Calculated properties

thermal ALD of Ru on Ru(10-11) from RuO4, then Si2H6, doses: 10 Pa for 2 s then 100 Pa for 10 s, with 5 s purges; a mean-field microkinetic model on optB88-vdW//rev-vdW-DF2 (worse than guessing on published processes) (remark: this model missed its lab check; unlimited, CVD-like growth from an endless supply of gas, with solid SiO2 favoured; the precursor alone deposits more if its residues can form a compound); net Ru growth per cycle (400 °C): 0.31 atoms/nm²
thermal ALD of RuSi on Ru/Si-terminated CsCl-type RuSi(110) from Ru(Me-amd)2(CO)2, then SiCl4, then H2, doses: 10 Pa for 2 s then 100 Pa for 10 s then 100 Pa for 10 s, with 5 s purges, Me-amd: N,N'-dimethylacetamidinate; a mean-field microkinetic model on rev-vdW-DF2 (worse than guessing on published processes) (remark: this model missed its lab check; growth from the precursor alone may be false; the model has no sink for the precursor's carbon, so any that stays limits growth; saturation is unsure, as dense layers rebuild the surface; self-limited growth, off the film's composition, with solid Si3N4 favoured); net Ru growth per cycle (300 °C): 0.71 atoms/nm²; net Si growth per cycle (300 °C): 1.1 atoms/nm²